Q: What does r2SCAN meta-GGA give for an O atom (bonded to 3 Ga; 3.05 Å from the defect) at interstitial H (charge -1; as H on metal; nearest metals Ga at 1.5 Å, Ga at 2.3 Å, Ga at 2.9 Å, Ga at 3.3 Å and In at 3.4 Å) in amorphous InGaO_x (In/Ga = 1/5) (remark: not checked against measurements; a learned potential made the glass; usually not the lowest form at this charge; without the cell's charged background, about 0.2 eV higher per unit of positive charge; with the core hole its sign may differ)?
A: The initial-state O 1s core-level shift (CLS) from the mean O binding energy in the defect-free film is -0.11 eV and the initial-state chemical shift of the O 1s XPS binding energy from the same atom's defect-free value is -0.14 eV.